## MgMoF6 in C2/m
HSE03 results
remark: doubtful
reciprocal of the direction-averaged inverse hole effective mass: 6.538 m_e

## scandium bismuth telluride (ScBiTe3) in No. 160, sheet, 1-layer
r²SCAN results
remark: doubtful: it includes the strain energy of another functional's geometry
formation energy from the elements: -0.81 eV/atom